First-principles data

crystal & system & method & remark & result \\
\hline
uncovered (110) face of molybdenum & Cl atom (bonded to Hf, and to Mo of the surface; one of 3 alike) of intact adsorbed HfCl4, 0.89 nm⁻² coverage & RPBE ΔSCF on r2SCAN+rVV10 geometries & not checked against measurements & BE(Cl 2p3/2) + Φ(adsorbate-free surface) − BE(Cl 2p3/2, Cl bonded to Hf in HfCl₄ gas) -2.50 eV \\
interstitial C near the interface of SiO2 on 4H-SiC(11-20) & 0.9 Å into the amorphous SiO2 from interface 1, bonded to 1 C + 2 Si at charge +2, bonded to 1 C + 2 Si at charge -2 & HISS & one site in one model; includes a wider rearrangement of the stack; the defect moves or rebonds away from this site; the same calculation in HSE06 missed its lab check & E(0/-1) − EV in terms of the 4H-SiC valence band edge 2.73 eV \\
diffusion of the Si vacancy along the coincidence interface of tetragonal MoSi2(110) with Ru(0001) & matched at 7:19 surface cells, rotated by 4.2°, Ru strained by 1.6% and 1.3% & DFT (r2SCAN) & this method missed its lab check; an idealized interface & segregation energy relative to the same defect in bulk MoSi₂ (negative = favourable) -1.28 eV \\
α-cristobalite SiO2(101) with 4.9 single silanols per nm² & band of the symmetric C-H stretch of CH3 bonded to N (3 modes per cell) at the reacting site after the step O-H* + Hf(NEtMe)4 → O-Hf(NEtMe)3* + HNEtMe, 1.6 nm² cell & r2SCAN+rVV10 & such values missed their lab check in r2SCAN+rVV10; the product may have lower forms & harmonic frequency ω of the band's lowest-frequency mode 2924 cm-1; highest harmonic normal-mode frequency within the band 2953 cm-1 \\